According to r2SCAN-D4//ωB97X-D3(BJ), the gas-phase ligand exchange BBr3 + BH3 → BHBr2 + BH2Br (remark: not checked against measurements) has a H(TS) − ΣH(isolated starting reactants) at 298 K for step 1 of 2 on the singlet path of -17.2 kJ mol⁻¹.
At the PBE0-D3(BJ)//ωB97X-D3(BJ) level, the exchange reaction Rh(CH2CHCH2)(CO)2(g) + AlH3(g) → RhH(CO)2(g) + AlH2(CH2CHCH2)(g) (remark: not checked against measurements) shows a H(TS) − ΣH(isolated starting reactants) at 298 K for step 1 of 2 on the singlet path of -72.4 kJ mol⁻¹.
According to ωB97M-V//ωB97X-D3(BJ), the gas-phase ligand exchange Ir(acac)(CO)2 + Al(CH3)2Cl → IrCl(CO)2 + Al(acac)(CH3)2 (acac: acetylacetonate) (remark: not checked against measurements) has a H(TS) − ΣH(isolated starting reactants) at 298 K for step 1 of 2 on the singlet path of -52.6 kJ mol⁻¹.
According to r2SCAN-D4//ωB97X-D3(BJ), the gas-phase reaction Hf(CH3O)(MeCp)2(CH3) + cyclo[NHSiH2NHSiH2] → Hf(NHSiH2NHSiH2OCH3)(MeCp)2(CH3) (second reactant: a molecular model of a silazane ring of two Si; surface modeled: silicon nitride) (remark: not checked against measurements; a structure keeps a stray imaginary mode) has a H(TS) − ΣH(isolated starting reactants) at 298 K for step 1 of 2 on the singlet path of -4.9 kJ mol⁻¹.
According to PW6B95-D3(BJ)//ωB97X-D3(BJ), the gas-phase reaction between MoOCl4 and BCl3 yielding the addition product Mo(BCl2O)Cl5 (remark: not checked against measurements) has a H(TS) − ΣH(isolated starting reactants) at 298 K for step 2 of 2 on the singlet path of 28.6 kJ mol⁻¹.
At the r2SCAN-D4//ωB97X-D3(BJ) level, the oxidative addition of CH4 to Ir(acac)(CO) to form IrH(acac)(CH3)(CO) in the gas phase (acac: acetylacetonate) (remark: the same calculation in ωB97M-V missed its lab check on activation energies) shows a H(TS) − ΣH(isolated starting reactants) at 298 K for step 2 of 2 on the singlet path of -92.7 kJ mol⁻¹.
According to r2SCAN-D4//ωB97X-D3(BJ), the gas-phase silylation reaction MoO2Cl2 + Si2H6 → MoO2(SiH3)Cl + SiH3Cl (remark: not checked against measurements; DFT didn't confirm the whole path; part of the path wasn't followed, so the barrier may be higher) has an enthalpy change from the separated reactants to the singlet activated complex at 298 K of 135.8 kJ mol⁻¹.
According to ωB97M-V//ωB97X-D3(BJ), the gas-phase ligand exchange Ru(C2H5)Cp(CO)2 + AlCl3 → Ru(C2H5)Cl(CO)2 + AlCpCl2 (remark: not checked against measurements) has a H(TS) − ΣH(isolated starting reactants) at 298 K for step 1 of 2 on the singlet path of 38.9 kJ mol⁻¹.
At the r2SCAN-D4//ωB97X-D3(BJ) level, the gas-phase silylation WH2Cp2 + SiH4 → WH2(SiH3)Cp + CpH (remark: not checked against measurements; strong spin-orbit coupling is left out) shows a H(TS) − ΣH(isolated starting reactants) at 298 K for step 2 of 2 on the singlet path of 139.4 kJ mol⁻¹.
According to CCSD(T)//ωB97X-D3(BJ), the formation of RuH2(CH2CHCH2)2 from Ru(CH2CHCH2)2 and H2 by gas-phase oxidative addition (remark: the same calculation in ωB97M-V missed its lab check on activation energies; its basis overbinds saddles with such heavy atoms, so the barrier is probably too low) has a H(TS) − ΣH(isolated starting reactants) at 298 K for step 2 of 2 on the singlet path of -74.2 kJ mol⁻¹.
At the ωB97M-V//ωB97X-D3(BJ) level, the gas-phase addition WOF4 + BH3 → WH(BH2O)F4 (remark: not checked against measurements) shows a H(TS) − ΣH(isolated starting reactants) at 298 K for step 1 of 2 on the singlet path of 1.1 kJ mol⁻¹.
At the r2SCAN-D4//ωB97X-D3(BJ) level, the formation of RhH(SiH3)Cl(CO)2 from RhCl(CO)2 and SiH4 by gas-phase oxidative addition (remark: the same calculation in ωB97M-V missed its lab check on activation energies; a lower saddle may exist) shows a H(TS) − ΣH(isolated starting reactants) at 298 K for step 2 of 2 on the singlet path of -73.1 kJ mol⁻¹.
According to ωB97M-V//ωB97X-D3(BJ), the gas-phase oxidative addition Ru(C2H5)Cp(CO) + H2 → RuH2(C2H5)Cp(CO) (remark: this method missed its lab check on activation energies; part of the path wasn't followed, so the barrier may be higher; a lower saddle may exist; one step's saddle wasn't found in DFT) has a H(TS) − ΣH(isolated starting reactants) at 298 K for step 1 of 2 on the singlet path of 58.7 kJ mol⁻¹.
According to PW6B95-D3(BJ)//ωB97X-D3(BJ), the gas-phase conversion of Ru(dmbd)(CO)2 into RuH(dmbd)(CH3)(CO)2 through oxidative addition of CH4 (dmbd: 2,3-dimethylbutadiene) (remark: the same calculation in ωB97M-V missed its lab check on activation energies) has a H(TS) − ΣH(isolated starting reactants) at 298 K for step 2 of 2 on the singlet path of 69.9 kJ mol⁻¹.
According to PW6B95-D3(BJ)//ωB97X-D3(BJ), the exchange reaction RhCl(CO)2(g) + SiH(CH3)3(g) → RhH(CO)2(g) + SiCl(CH3)3(g) (remark: not checked against measurements) has a H(TS) − ΣH(isolated starting reactants) at 298 K for step 2 of 2 on the singlet path of -52.9 kJ mol⁻¹.
According to ωB97M-V//ωB97X-D3(BJ), the exchange reaction MoCl5(g) + BH3(g) → MoHCl4(g) + BH2Cl(g) (remark: not checked against measurements) has a transition-state enthalpy at 298 K (relative to the separated reactants, doublet path, step 2 of 2) of -54.3 kJ/mol.
At the r2SCAN-D4//ωB97X-D3(BJ) level, the gas-phase reaction HfCpCl3 + HOSiH2OSiH2OH → Hf(OSiH2OSiH2OH)Cl3 + CpH (path: direct proton transfer from the second OH; second reactant: a molecular model of a pair of neighbouring silanols; surface modeled: silica) (remark: not checked against measurements) shows a H(TS) − ΣH(isolated starting reactants) at 298 K for step 2 of 2 on the singlet path of 7.8 kJ mol⁻¹.
At the ωB97M-V//ωB97X-D3(BJ) level, the gas-phase silylation Ir(CH2CHCHCH2)Cp + SiH4 → Ir(CH2CHCHCH2)(SiH3) + CpH (remark: not checked against measurements) shows a H(TS) − ΣH(isolated starting reactants) at 298 K for step 1 of 2 on the singlet path of 112.8 kJ mol⁻¹.
According to ωB97M-V//ωB97X-D3(BJ), the gas-phase reaction Al(CH3CH(CH3)O)(CH3)2 + Si(NH2)(OSiH3)3 → Al(CH3)2(NH2) + Si(OSiH3)3(OCH(CH3)2) (second reactant: a molecular model of an amino group on oxide; surface modeled: silicon oxynitride) (remark: not checked against measurements) has a H(TS) − ΣH(isolated starting reactants) at 298 K for step 1 of 2 on the singlet path of -98.9 kJ mol⁻¹.
At the PBE0-D3(BJ)//ωB97X-D3(BJ) level, the gas-phase ligand exchange Ir(acac)(CO)2 + Si2H6 → IrH(CO)2 + CH3C(O)CHC(CH3)OSiH2SiH3 (acac: acetylacetonate) (remark: not checked against measurements) shows a H(TS) − ΣH(isolated starting reactants) at 298 K for step 2 of 2 on the singlet path of 92.0 kJ mol⁻¹.
At the ωB97M-V//ωB97X-D3(BJ) level, the gas-phase reaction Al(CH3CH(CH3)O)(CH3)2 + cyclo[OSiH2OSiH2OSiH2OSiH2] → Al(OSiH2OSiH2OSiH2OSiH2OCH(CH3)2)(CH3)2 (second reactant: a molecular model of a siloxane ring of four Si; surface modeled: silica) (remark: not checked against measurements) shows a H(TS) − ΣH(isolated starting reactants) at 298 K for step 2 of 2 on the singlet path of -89.7 kJ mol⁻¹.
According to PW6B95-D3(BJ)//ωB97X-D3(BJ) (ωB97X-V for some structures), the exchange reaction WF6(g) + BH3(g) → WHF5(g) + BH2F(g) (remark: not checked against measurements) has a H(TS) − ΣH(isolated starting reactants) at 298 K for step 2 of 2 on the singlet path of 11.4 kJ mol⁻¹.
At the PBE0-D3(BJ)//ωB97X-D3(BJ) level, the exchange reaction MoOCl4(g) + AlH(CH3)2(g) → MoH(O)Cl3(g) + Al(CH3)2Cl(g) (remark: not checked against measurements; a lower saddle may exist) shows a H(TS) − ΣH(isolated starting reactants) at 298 K for step 2 of 2 on the singlet path of -112.1 kJ mol⁻¹.
According to ωB97M-V//ωB97X-D3(BJ), the gas-phase oxidative addition Ru(CH2CHCHCH2)(CO)2 + SiH2Cl2 → RuH(CH2CHCHCH2)(SiHCl2)(CO)2 (remark: this method missed its lab check on activation energies; a far lower saddle may exist) has a H(TS) − ΣH(isolated starting reactants) at 298 K for step 2 of 2 on the singlet path of 13.8 kJ mol⁻¹.